At the DFT (r2SCAN) level, Nb$_2$Se (space group #129) shows a density of 7.48 g/cm³, a cohesive energy of 5.75 eV/atom and a states at Fermi level of 0.653 per eV per atom.
At the DFT (r2SCAN) level, Mn$_2$IrB$_2$ (space group #65) shows a density of 10.84 g/cm³, an energy above competing phases of 28 meV/atom, a cohesive energy of 5.60 eV/atom and a states at Fermi level of 0.28 per eV per atom.